Computed values

[vdW-DF3-opt1] Ag₄CuAuN₂Te₈ (space group P-4, #81): density of states within about 0.4 eV of the Fermi level = 0.514 states/eV per atom
[r2SCAN+SOC] Sc4IrPd3 (space group P4/mmm): density of states within about 0.4 eV of the Fermi level = 0.597 states/eV per atom
[PBE0] K₃NaAu₂As₂ (space group Pm, #6): computed band gap = 1.95 eV
[HSE06] hafnium triselenide, point defect S_Se (3-fold site) in a sheet, 1/48 substitution: computed widest gap near the Fermi level = 1.294 eV, computed gap between filled and empty levels = 1.294 eV